Relaxed structures from a DFT study of Cu substituting for Ni at the coincidence interface of Pnma NiSi(010) with Ta-terminated WC-type TaN(0001)

They can include metastable forms and reference structures, such as a clean host or a free molecule. Learned potentials proposed many of the starting structures, and made any amorphous part.

A slab (CuN57Ni71Si72Ta76), relaxed in r2SCAN with the first 58 atoms held:
277
Lattice="5.1101 5.5699 0 -15.3303 11.1397 0 0 0 34.4" pbc="T T F"
N -0.074 0.085 13.691
N -1.903 2.437 13.698
N 1.021 2.714 13.693
N -3.801 4.75 13.738
N -0.84 5.051 13.725
N 2.139 5.364 13.677
N 0.242 7.666 13.691
N -10.554 9.184 13.733
N -7.588 9.476 13.725
N -4.634 9.766 13.745
N -12.416 11.509 13.699
N -9.488 11.824 13.68
N -6.497 12.125 13.7
N -11.359 14.149 13.678
N -8.415 14.457 13.674
N -8.675 6.841 13.757
N -5.695 7.109 13.754
N -2.747 7.384 13.77
N -1.7 10.045 13.775
Ta 0.819 4.392 15.137
Ta 1.862 7.042 15.098
Ta -7.904 11.197 15.1
Ta -12.706 13.131 15.128
Ta -9.766 13.466 15.105
Ta -6.839 13.784 15.136
Ta -0.34 1.745 15.156
Ta -2.147 4.115 15.248
Ta 3.726 4.629 15.182
Ta -7.13 6.185 15.24
Ta -4.139 6.348 15.224
Ta -1.116 6.737 15.195
Ta -8.928 8.512 15.241
Ta -5.986 8.781 15.188
Ta -3.072 9.076 15.245
Ta -0.087 9.301 15.15
Ta -13.846 10.562 15.159
Ta -10.824 10.837 15.226
Ta -4.951 11.445 15.183
Si 2.403 5.701 17.246
Ni -6.505 12.171 17.19
Ni 1.123 1.718 17.268
Si -0.159 3.743 17.339
Ni 0.737 7.537 17.307
Si -10.601 8.76 17.346
Si -7.922 10.109 17.319
Si -12.514 11.301 17.301
Si -9.82 14.911 17.269
Ni -1.857 2.303 17.388
Si -2.525 5.937 17.367
Si -5.017 9.732 17.426
Si -2.6 10.581 17.409
Ni -8.991 12.522 17.361
Ni -11.563 13.456 17.361
Si -5.064 4.278 17.529
Ni -9.11 6.964 17.486
Ni -4.237 7.472 17.526
Ni -6.747 7.99 17.485
Ni -1.676 8.162 17.463
Ta -0.317 1.745 6.503
Ta -5.16 3.797 6.535
Ta -2.203 4.093 6.522
Ta 0.757 4.385 6.508
Ta 3.72 4.674 6.5
Ta -7.036 6.136 6.544
Ta -4.083 6.434 6.541
Ta -1.127 6.73 6.529
Ta 1.832 7.024 6.513
Ta -8.914 8.476 6.529
Ta -5.958 8.771 6.54
Ta -3.004 9.069 6.544
Ta -13.758 10.533 6.501
Ta -10.797 10.822 6.509
Ta -7.837 11.114 6.519
Ta -4.88 11.408 6.534
Ta -12.685 13.173 6.5
Ta -9.722 13.462 6.502
Ta -6.761 13.753 6.514
N -0.049 0.083 7.968
N -1.935 2.432 7.981
N 1.026 2.723 7.971
N -3.819 4.775 8.005
N -0.861 5.069 7.99
N 2.1 5.362 7.974
N -8.652 6.82 8.007
N -5.698 7.114 8.014
N -2.743 7.412 8.011
N 0.214 7.707 7.996
N -10.532 9.165 7.986
N -7.576 9.456 7.998
N -4.62 9.752 8.011
N -1.666 10.049 8.014
N -12.418 11.513 7.97
N -9.458 11.803 7.977
N -6.498 12.096 7.99
N -11.344 14.153 7.967
N -8.382 14.444 7.972
Ta -0.329 1.746 9.38
Ta -5.173 3.797 9.415
Ta -2.214 4.091 9.402
Ta 0.745 4.385 9.384
Ta 3.705 4.677 9.376
Ta -7.054 6.139 9.427
Ta -4.097 6.434 9.424
Ta -1.139 6.729 9.409
Ta 1.821 7.023 9.387
Ta -8.934 8.484 9.41
Ta -5.977 8.777 9.42
Ta -3.021 9.071 9.427
Ta -13.776 10.539 9.378
Ta -10.817 10.83 9.387
Ta -7.858 11.123 9.395
Ta -4.9 11.416 9.414
Ta -12.701 13.177 9.376
Ta -9.742 13.469 9.376
Ta -6.782 13.762 9.39
N -0.055 0.083 10.824
N -1.933 2.433 10.835
N 1.021 2.723 10.824
N 2.099 5.359 10.825
N -10.544 9.173 10.845
N -12.426 11.514 10.828
N -9.472 11.806 10.831
N -6.507 12.104 10.843
N -11.352 14.155 10.82
N -8.393 14.45 10.824
N -3.821 4.771 10.866
N -0.863 5.066 10.85
N -8.66 6.827 10.871
N -5.705 7.114 10.878
N -2.748 7.409 10.876
N 0.211 7.704 10.85
N -7.586 9.46 10.856
N -4.627 9.754 10.872
N -1.673 10.048 10.881
Ta -0.326 1.747 12.269
Ta -5.168 3.787 12.303
Ta -2.205 4.087 12.304
Ta 0.754 4.381 12.273
Ta 3.706 4.676 12.266
Ta -7.055 6.138 12.331
Ta -4.094 6.426 12.326
Ta -1.135 6.72 12.303
Ta 1.833 7.02 12.264
Ta -8.935 8.492 12.311
Ta -5.978 8.777 12.313
Ta -3.019 9.066 12.332
Ta -13.778 10.54 12.269
Ta -10.822 10.831 12.289
Ta -7.862 11.127 12.272
Ta -4.901 11.421 12.305
Ta -12.703 13.177 12.261
Ta -9.748 13.473 12.253
Ta -6.784 13.772 12.279
Si -0.546 1.053 18.804
Ni 3.73 4.473 18.803
Si 2.022 2.975 18.875
Ni -14.126 10.656 18.909
Si -7.915 13.855 18.856
Si -3.301 3.029 19.013
Ni -1.588 4.533 19.007
Ni 0.965 5.109 18.954
Si -0.669 6.732 18.992
Ni -11.551 10.014 19.029
Si -10.635 12.146 18.973
Ni -4.059 5.28 19.215
Si -5.769 6.777 19.166
Si -8.232 8.35 19.191
Si -3.163 8.53 19.223
Ni -6.533 10.002 19.183
Si -5.616 12.189 19.241
Ni -1.457 10.083 19.287
Ni -8.999 10.61 19.259
Ni -3.973 10.689 19.326
Ni 1.033 1.655 20.541
Ni -1.58 2.325 20.52
Si 2.675 5.701 20.506
Ni -11.697 13.505 20.532
Si -10.002 14.999 20.543
Si 0.104 3.825 20.597
Si -12.574 11.315 20.607
Ni 0.978 7.247 20.679
Ni -9.122 12.82 20.672
Si -4.972 3.887 20.849
Si -2.413 5.778 20.778
Ni -1.549 7.942 20.823
Si -10.058 9.38 20.778
Si -7.452 11.27 20.846
Ni -6.622 13.469 20.821
Si -7.488 5.744 20.945
Ni -9.187 7.218 20.937
Ni -4.114 7.265 20.903
Si -4.988 9.444 20.927
Ni -6.649 7.92 20.953
Si -0.589 1.065 22.185
Si 1.999 2.923 22.196
Ni 3.671 4.451 22.184
Ni -14.212 10.729 22.245
Si -3.12 2.924 22.322
Ni -1.438 4.438 22.331
Ni 1.106 5.108 22.254
Si -10.788 12.261 22.275
Si -8.261 14.133 22.34
Si -0.567 6.632 22.408
Ni -11.671 10.059 22.355
Ni -9.12 10.724 22.391
Ni -3.991 5.128 22.498
Si -3.115 8.517 22.547
Si -5.696 12.201 22.533
Si -5.681 6.641 22.601
Si -8.234 8.534 22.572
Ni -6.549 10.029 22.601
Ni -1.432 10.024 22.585
Ni -3.998 10.692 22.611
Ni 1.028 1.672 23.885
Ni -1.502 2.307 23.888
Si 0.183 3.821 23.935
Si 2.704 5.632 23.912
Ni -11.782 13.53 23.91
Si -10.101 15.068 23.926
Ni 1.07 7.19 23.997
Si -12.59 11.345 23.984
Ni -9.229 12.889 23.992
Si -2.352 5.706 24.089
Si -10.138 9.49 24.067
Ni -6.691 13.555 24.08
Si -4.887 3.839 24.195
Ni -9.219 7.25 24.188
Ni -4.036 7.222 24.208
Ni -1.464 7.895 24.156
Si -7.581 11.355 24.153
Si -7.512 5.696 24.312
Ni -6.64 7.89 24.292
Si -4.979 9.425 24.293
Si -0.642 0.993 25.48
Ni -14.197 10.76 25.544
Si -2.931 2.824 25.612
Ni -1.323 4.431 25.615
Ni 3.617 4.397 25.59
Ni 1.157 4.993 25.601
Ni -9.203 10.774 25.677
Si -10.744 12.475 25.66
Si -8.298 14.205 25.684
Si 1.922 2.755 25.757
Si -0.409 6.576 25.773
Si -3.032 8.553 25.803
Si -8.37 8.677 25.766
Ni -11.711 10.203 25.784
Si -5.796 12.299 25.78
Ni -3.876 5.022 25.9
Si -5.587 6.541 25.906
Ni -6.647 10.131 25.864
Ni -4.092 10.751 25.919
Ni -1.3 9.98 25.951
Ni -6.765 7.955 27.149
Ni 1.417 7.011 27.229
Ni 0.692 1.363 27.283
Ni -3.957 7.224 27.305
Ni -9.322 7.394 27.294
Ni -1.376 7.79 27.346
Si -12.585 11.653 27.344
Ni -11.63 13.806 27.344
Si 0.042 3.613 27.404
Si -2.222 5.758 27.444
Ni -6.871 13.546 27.352
Si -4.705 3.517 27.493
Si -7.559 5.962 27.489
Si -5.064 9.229 27.535
Si -10.191 9.45 27.492
Si -10.349 15.86 27.504
Si 2.298 4.77 27.626
Si -8.054 11.523 27.579
Ni -2.397 3.568 27.718
Si -1.515 1.445 27.849
Ni -10.328 11.67 27.762
Ni -2.946 9.491 27.904
Si -9.262 13.716 27.892
Cu -5.841 11.305 28.015

A slab (CuN57Ni71Si72Ta76), relaxed in r2SCAN with the first 58 atoms held:
277
Lattice="5.1101 5.5699 0 -15.3303 11.1397 0 0 0 34.4" pbc="T T F"
N -0.074 0.085 13.691
N -1.903 2.437 13.698
N 1.021 2.714 13.693
N -3.801 4.75 13.738
N -0.84 5.051 13.725
N 2.139 5.364 13.677
N 0.242 7.666 13.691
N -10.554 9.184 13.733
N -7.588 9.476 13.725
N -4.634 9.766 13.745
N -12.416 11.509 13.699
N -9.488 11.824 13.68
N -6.497 12.125 13.7
N -11.359 14.149 13.678
N -8.415 14.457 13.674
N -8.675 6.841 13.757
N -5.695 7.109 13.754
N -2.747 7.384 13.77
N -1.7 10.045 13.775
Ta 0.819 4.392 15.137
Ta 1.862 7.042 15.098
Ta -7.904 11.197 15.1
Ta -12.706 13.131 15.128
Ta -9.766 13.466 15.105
Ta -6.839 13.784 15.136
Ta -0.34 1.745 15.156
Ta -2.147 4.115 15.248
Ta 3.726 4.629 15.182
Ta -7.13 6.185 15.24
Ta -4.139 6.348 15.224
Ta -1.116 6.737 15.195
Ta -8.928 8.512 15.241
Ta -5.986 8.781 15.188
Ta -3.072 9.076 15.245
Ta -0.087 9.301 15.15
Ta -13.846 10.562 15.159
Ta -10.824 10.837 15.226
Ta -4.951 11.445 15.183
Si 2.403 5.701 17.246
Ni -6.505 12.171 17.19
Ni 1.123 1.718 17.268
Si -0.159 3.743 17.339
Ni 0.737 7.537 17.307
Si -10.601 8.76 17.346
Si -7.922 10.109 17.319
Si -12.514 11.301 17.301
Si -9.82 14.911 17.269
Ni -1.857 2.303 17.388
Si -2.525 5.937 17.367
Si -5.017 9.732 17.426
Si -2.6 10.581 17.409
Ni -8.991 12.522 17.361
Ni -11.563 13.456 17.361
Si -5.064 4.278 17.529
Ni -9.11 6.964 17.486
Ni -4.237 7.472 17.526
Ni -6.747 7.99 17.485
Ni -1.676 8.162 17.463
Ta -0.317 1.745 6.504
Ta -5.16 3.797 6.535
Ta -2.203 4.093 6.522
Ta 0.757 4.385 6.508
Ta 3.72 4.674 6.5
Ta -7.036 6.135 6.544
Ta -4.082 6.433 6.542
Ta -1.127 6.73 6.529
Ta 1.832 7.024 6.513
Ta -8.913 8.476 6.529
Ta -5.958 8.771 6.54
Ta -3.004 9.069 6.544
Ta -13.758 10.533 6.501
Ta -10.797 10.822 6.509
Ta -7.837 11.113 6.519
Ta -4.88 11.408 6.535
Ta -12.685 13.173 6.5
Ta -9.722 13.462 6.502
Ta -6.761 13.753 6.514
N -0.048 0.083 7.969
N -1.935 2.432 7.981
N 1.026 2.723 7.971
N -3.819 4.775 8.005
N -0.861 5.069 7.99
N 2.1 5.362 7.974
N -8.652 6.82 8.007
N -5.698 7.114 8.014
N -2.743 7.412 8.011
N 0.214 7.707 7.996
N -10.532 9.165 7.986
N -7.575 9.456 7.999
N -4.619 9.752 8.011
N -1.666 10.048 8.014
N -12.418 11.513 7.971
N -9.458 11.803 7.977
N -6.498 12.096 7.99
N -11.344 14.153 7.967
N -8.382 14.444 7.972
Ta -0.329 1.746 9.38
Ta -5.173 3.797 9.415
Ta -2.214 4.091 9.402
Ta 0.746 4.385 9.385
Ta 3.705 4.677 9.376
Ta -7.054 6.139 9.427
Ta -4.097 6.434 9.424
Ta -1.139 6.729 9.409
Ta 1.821 7.023 9.388
Ta -8.934 8.484 9.41
Ta -5.976 8.777 9.42
Ta -3.021 9.071 9.427
Ta -13.776 10.539 9.378
Ta -10.817 10.83 9.387
Ta -7.858 11.123 9.395
Ta -4.899 11.416 9.414
Ta -12.701 13.177 9.376
Ta -9.742 13.469 9.376
Ta -6.782 13.762 9.39
N -0.055 0.083 10.825
N -1.933 2.433 10.835
N 1.022 2.723 10.825
N 2.099 5.359 10.825
N -10.544 9.173 10.845
N -12.426 11.514 10.828
N -9.472 11.806 10.831
N -6.507 12.104 10.843
N -11.352 14.155 10.82
N -8.392 14.45 10.824
N -3.821 4.771 10.867
N -0.863 5.066 10.851
N -8.66 6.827 10.871
N -5.705 7.114 10.878
N -2.748 7.409 10.877
N 0.211 7.704 10.851
N -7.586 9.46 10.856
N -4.627 9.754 10.873
N -1.673 10.047 10.881
Ta -0.326 1.746 12.269
Ta -5.168 3.787 12.303
Ta -2.205 4.087 12.304
Ta 0.755 4.381 12.273
Ta 3.706 4.676 12.267
Ta -7.055 6.138 12.331
Ta -4.093 6.426 12.326
Ta -1.135 6.72 12.303
Ta 1.833 7.02 12.264
Ta -8.935 8.492 12.311
Ta -5.978 8.777 12.313
Ta -3.019 9.066 12.332
Ta -13.778 10.54 12.27
Ta -10.822 10.831 12.289
Ta -7.861 11.127 12.272
Ta -4.901 11.421 12.305
Ta -12.703 13.176 12.261
Ta -9.748 13.473 12.254
Ta -6.784 13.772 12.279
Si -0.546 1.054 18.807
Ni 3.73 4.474 18.805
Si 2.021 2.975 18.876
Ni -14.126 10.656 18.911
Si -7.926 13.861 18.861
Si -3.298 3.028 19.011
Ni -1.587 4.532 19.007
Ni 0.966 5.108 18.954
Si -0.67 6.731 18.992
Ni -11.552 10.015 19.03
Si -10.634 12.148 18.975
Ni -4.058 5.277 19.215
Si -5.77 6.774 19.162
Si -8.234 8.353 19.189
Si -3.161 8.531 19.221
Ni -6.534 10.005 19.183
Si -5.616 12.192 19.24
Ni -1.457 10.081 19.288
Ni -8.999 10.613 19.26
Ni -3.974 10.691 19.324
Ni 1.032 1.656 20.545
Ni -1.578 2.324 20.526
Si 2.677 5.698 20.51
Ni -11.698 13.507 20.533
Si -10.004 15.003 20.549
Si 0.105 3.828 20.602
Si -12.575 11.317 20.61
Ni 0.98 7.243 20.673
Ni -9.124 12.824 20.68
Si -4.968 3.879 20.845
Si -2.41 5.775 20.778
Ni -1.549 7.939 20.825
Si -10.058 9.384 20.779
Si -7.453 11.276 20.845
Ni -6.623 13.475 20.816
Si -7.489 5.749 20.939
Ni -9.19 7.221 20.935
Ni -4.114 7.264 20.893
Ni -6.65 7.922 20.947
Si -4.989 9.444 20.92
Si -0.59 1.067 22.194
Si 1.999 2.92 22.202
Ni 3.668 4.453 22.192
Si -3.12 2.916 22.325
Ni -1.438 4.436 22.335
Ni 1.109 5.109 22.264
Ni -14.213 10.73 22.251
Si -10.79 12.265 22.279
Si -8.252 14.134 22.347
Si -0.561 6.629 22.406
Ni -11.668 10.061 22.357
Ni -9.118 10.726 22.393
Ni -3.993 5.125 22.488
Si -3.126 8.52 22.538
Si -5.7 12.209 22.532
Si -5.68 6.642 22.592
Si -8.234 8.537 22.567
Ni -6.549 10.032 22.594
Ni -1.435 10.024 22.572
Ni -4 10.696 22.599
Ni 1.024 1.677 23.897
Ni -1.5 2.307 23.899
Si 0.19 3.821 23.945
Si 2.701 5.631 23.929
Ni -11.782 13.535 23.919
Si -10.102 15.072 23.932
Ni 1.069 7.19 24.02
Si -12.585 11.354 23.979
Ni -9.226 12.893 23.991
Si -2.363 5.702 24.082
Ni -1.474 7.897 24.132
Si -10.133 9.488 24.068
Ni -6.685 13.549 24.105
Si -4.906 3.85 24.187
Ni -9.22 7.25 24.182
Ni -4.04 7.22 24.201
Si -7.579 11.358 24.151
Si -7.511 5.705 24.296
Ni -6.638 7.893 24.28
Si -4.963 9.421 24.284
Si -0.656 1 25.513
Ni -14.194 10.778 25.531
Si -2.957 2.881 25.575
Ni -1.324 4.431 25.617
Ni 3.619 4.398 25.603
Ni 1.155 4.986 25.631
Si -0.455 6.56 25.731
Ni -9.197 10.771 25.677
Si -10.735 12.47 25.661
Si -8.305 14.225 25.676
Si 1.941 2.751 25.771
Si -3.029 8.543 25.797
Si -8.368 8.662 25.771
Ni -6.636 10.09 25.81
Ni -11.705 10.205 25.772
Si -5.78 12.256 25.786
Ni -3.898 5.037 25.899
Si -5.602 6.559 25.912
Ni -1.314 9.992 25.934
Ni -4.053 10.74 25.915
Ni -6.759 7.967 27.174
Ni 0.73 1.365 27.294
Cu 1.328 6.974 27.296
Ni -3.961 7.233 27.308
Ni -9.335 7.409 27.313
Ni -1.357 7.771 27.343
Ni -6.855 13.564 27.309
Si 0.039 3.608 27.399
Si -12.549 11.648 27.357
Ni -11.6 13.803 27.359
Si -2.242 5.742 27.461
Si -7.581 5.98 27.523
Si -10.194 9.466 27.489
Si -10.296 15.851 27.492
Si -4.767 3.607 27.55
Si -5.058 9.255 27.575
Si -7.998 11.499 27.567
Ni -2.444 3.526 27.68
Si 2.353 4.715 27.665
Ni -10.282 11.68 27.767
Si -1.48 1.422 27.886
Ni -2.918 9.484 27.889
Ni -5.854 11.27 27.861
Si -9.217 13.706 27.896

A slab (CuN57Ni71Si72Ta76), relaxed in r2SCAN with the first 58 atoms held:
277
Lattice="5.1101 5.5699 0 -15.3303 11.1397 0 0 0 34.4" pbc="T T F"
N -0.074 0.085 13.691
N -1.903 2.437 13.698
N 1.021 2.714 13.693
N -3.801 4.75 13.738
N -0.84 5.051 13.725
N 2.139 5.364 13.677
N 0.242 7.666 13.691
N -10.554 9.184 13.733
N -7.588 9.476 13.725
N -4.634 9.766 13.745
N -12.416 11.509 13.699
N -9.488 11.824 13.68
N -6.497 12.125 13.7
N -11.359 14.149 13.678
N -8.415 14.457 13.674
N -8.675 6.841 13.757
N -5.695 7.109 13.754
N -2.747 7.384 13.77
N -1.7 10.045 13.775
Ta 0.819 4.392 15.137
Ta 1.862 7.042 15.098
Ta -7.904 11.197 15.1
Ta -12.706 13.131 15.128
Ta -9.766 13.466 15.105
Ta -6.839 13.784 15.136
Ta -0.34 1.745 15.156
Ta -2.147 4.115 15.248
Ta 3.726 4.629 15.182
Ta -7.13 6.185 15.24
Ta -4.139 6.348 15.224
Ta -1.116 6.737 15.195
Ta -8.928 8.512 15.241
Ta -5.986 8.781 15.188
Ta -3.072 9.076 15.245
Ta -0.087 9.301 15.15
Ta -13.846 10.562 15.159
Ta -10.824 10.837 15.226
Ta -4.951 11.445 15.183
Si 2.403 5.701 17.246
Ni -6.505 12.171 17.19
Ni 1.123 1.718 17.268
Si -0.159 3.743 17.339
Ni 0.737 7.537 17.307
Si -10.601 8.76 17.346
Si -7.922 10.109 17.319
Si -12.514 11.301 17.301
Si -9.82 14.911 17.269
Ni -1.857 2.303 17.388
Si -2.525 5.937 17.367
Si -5.017 9.732 17.426
Si -2.6 10.581 17.409
Ni -8.991 12.522 17.361
Ni -11.563 13.456 17.361
Si -5.064 4.278 17.529
Ni -9.11 6.964 17.486
Ni -4.237 7.472 17.526
Ni -6.747 7.99 17.485
Ni -1.676 8.162 17.463
Cu -5.532 5.475 4.608
Ta -0.314 1.742 6.504
Ta -5.158 3.77 6.528
Ta -2.194 4.084 6.518
Ta 0.757 4.381 6.509
Ta 3.718 4.675 6.5
Ta -7.08 6.155 6.536
Ta -4.068 6.442 6.533
Ta -1.132 6.731 6.537
Ta 1.825 7.019 6.516
Ta -8.915 8.479 6.534
Ta -5.959 8.779 6.53
Ta -3.012 9.064 6.535
Ta -13.758 10.535 6.502
Ta -10.793 10.825 6.509
Ta -7.834 11.117 6.519
Ta -4.883 11.413 6.539
Ta -12.682 13.172 6.501
Ta -9.721 13.465 6.503
Ta -6.762 13.758 6.514
N -0.048 0.082 7.969
N -1.933 2.429 7.979
N 1.026 2.722 7.972
N -3.813 4.77 7.997
N -0.859 5.065 7.99
N 2.101 5.359 7.976
N -8.666 6.829 8.013
N -5.701 7.119 8.003
N -2.733 7.415 8.011
N 0.219 7.693 8.001
N -10.533 9.168 7.987
N -7.578 9.462 7.998
N -4.624 9.753 8.006
N -1.669 10.047 8.002
N -12.417 11.513 7.971
N -9.458 11.806 7.978
N -6.5 12.098 7.992
N -11.344 14.153 7.967
N -8.382 14.445 7.973
Ta -0.329 1.745 9.381
Ta -5.172 3.796 9.411
Ta -2.215 4.09 9.402
Ta 0.746 4.383 9.386
Ta 3.705 4.676 9.377
Ta -7.053 6.139 9.423
Ta -4.096 6.433 9.42
Ta -1.138 6.727 9.412
Ta 1.823 7.021 9.39
Ta -8.935 8.487 9.413
Ta -5.976 8.775 9.418
Ta -3.019 9.072 9.425
Ta -13.776 10.539 9.379
Ta -10.818 10.832 9.388
Ta -7.858 11.124 9.396
Ta -4.901 11.416 9.417
Ta -12.701 13.177 9.377
Ta -9.742 13.47 9.377
Ta -6.782 13.764 9.391
N -0.054 0.083 10.825
N -1.932 2.432 10.836
N 1.022 2.722 10.826
N 2.1 5.358 10.826
N -10.544 9.174 10.846
N -12.426 11.514 10.829
N -9.472 11.807 10.832
N -6.507 12.105 10.844
N -11.352 14.155 10.821
N -8.392 14.451 10.825
N -3.821 4.771 10.864
N -0.863 5.065 10.851
N -8.66 6.827 10.871
N -5.705 7.113 10.874
N -2.748 7.409 10.875
N 0.212 7.704 10.851
N -7.586 9.461 10.856
N -4.627 9.754 10.872
N -1.673 10.048 10.877
Ta -0.326 1.746 12.269
Ta -5.168 3.788 12.301
Ta -2.205 4.087 12.304
Ta 0.755 4.381 12.274
Ta 3.706 4.676 12.267
Ta -7.055 6.138 12.329
Ta -4.093 6.426 12.324
Ta -1.135 6.72 12.304
Ta 1.833 7.02 12.265
Ta -8.935 8.492 12.312
Ta -5.978 8.777 12.312
Ta -3.019 9.065 12.331
Ta -13.778 10.54 12.27
Ta -10.822 10.831 12.289
Ta -7.861 11.127 12.273
Ta -4.901 11.421 12.306
Ta -12.703 13.176 12.262
Ta -9.748 13.473 12.254
Ta -6.784 13.772 12.279
Si -0.55 1.054 18.804
Ni 3.729 4.474 18.805
Si 2.019 2.979 18.872
Ni -14.126 10.657 18.905
Si -7.92 13.859 18.855
Si -3.3 3.029 19.012
Ni -1.589 4.534 19.01
Ni 0.961 5.111 18.95
Si -0.674 6.735 18.996
Ni -11.551 10.014 19.029
Si -10.634 12.145 18.971
Ni -4.058 5.279 19.216
Si -5.768 6.776 19.165
Si -8.232 8.35 19.191
Si -3.156 8.527 19.226
Ni -6.532 10.002 19.183
Si -5.612 12.189 19.239
Ni -1.455 10.081 19.29
Ni -8.998 10.611 19.257
Ni -3.971 10.687 19.327
Ni 1.032 1.655 20.533
Ni -1.582 2.325 20.524
Si 2.668 5.702 20.504
Ni -11.697 13.506 20.524
Si -9.999 14.999 20.541
Si 0.102 3.828 20.6
Si -12.576 11.319 20.604
Ni 0.975 7.246 20.675
Ni -9.123 12.822 20.672
Si -2.412 5.777 20.783
Ni -1.545 7.94 20.836
Si -10.056 9.382 20.776
Si -7.452 11.277 20.84
Ni -6.622 13.474 20.81
Si -4.966 3.885 20.854
Si -7.487 5.746 20.944
Ni -9.188 7.22 20.938
Ni -4.112 7.263 20.902
Si -4.988 9.44 20.922
Ni -6.648 7.92 20.95
Si -0.586 1.06 22.179
Si 1.991 2.915 22.195
Ni 3.667 4.445 22.169
Ni -14.211 10.729 22.244
Si -3.129 2.912 22.337
Ni -1.443 4.436 22.331
Ni 1.105 5.107 22.266
Ni -11.668 10.064 22.347
Si -10.789 12.268 22.271
Si -8.248 14.132 22.34
Si -0.555 6.633 22.424
Ni -9.12 10.731 22.391
Ni -3.985 5.122 22.507
Si -3.116 8.518 22.546
Si -5.705 12.212 22.529
Si -5.679 6.636 22.598
Si -8.234 8.54 22.565
Ni -6.552 10.036 22.59
Ni -1.429 10.022 22.58
Ni -4.003 10.695 22.597
Ni 1.018 1.675 23.893
Ni -1.501 2.296 23.872
Si 0.167 3.812 23.934
Si 2.711 5.617 23.904
Ni -11.785 13.539 23.902
Si -10.103 15.072 23.91
Si -12.577 11.357 23.972
Ni -9.227 12.905 23.995
Si -2.339 5.702 24.105
Ni 1.087 7.184 24.055
Ni -1.468 7.893 24.15
Si -10.144 9.497 24.064
Si -7.583 11.367 24.143
Ni -6.691 13.558 24.103
Si -4.88 3.827 24.202
Ni -4.036 7.212 24.198
Ni -9.226 7.253 24.169
Si -7.515 5.704 24.294
Ni -6.642 7.89 24.282
Si -4.976 9.42 24.275
Si -0.695 1.001 25.517
Ni -14.204 10.802 25.499
Ni -1.308 4.448 25.639
Ni 3.627 4.389 25.579
Ni 1.173 4.959 25.593
Si -10.75 12.472 25.65
Si -2.864 2.738 25.674
Ni -9.199 10.779 25.663
Si -8.312 14.254 25.681
Si 1.948 2.718 25.784
Si -0.354 6.607 25.8
Si -3.067 8.573 25.776
Si -8.377 8.668 25.753
Ni -6.65 10.101 25.812
Ni -11.708 10.23 25.801
Si -5.785 12.264 25.778
Ni -3.878 5.003 25.9
Si -5.588 6.523 25.894
Ni -1.318 9.984 25.922
Ni -4.071 10.747 25.895
Ni -6.76 7.944 27.123
Ni 0.669 1.366 27.305
Ni -3.983 7.246 27.288
Ni -9.324 7.4 27.294
Ni -1.438 7.815 27.28
Ni -6.857 13.575 27.297
Si 0.109 3.66 27.382
Si -2.236 5.772 27.43
Si 0.4 8.979 27.446
Si -12.574 11.72 27.355
Ni -11.55 13.84 27.364
Si -7.566 5.961 27.493
Si -10.177 9.457 27.476
Si -10.206 15.813 27.459
Si 2.423 4.763 27.624
Si -5.107 9.26 27.566
Si -7.995 11.492 27.554
Ni -2.455 3.565 27.683
Ni -10.29 11.675 27.747
Si -1.649 1.432 27.764
Ni -2.981 9.498 27.892
Ni -5.848 11.288 27.864
Si -9.18 13.678 27.922
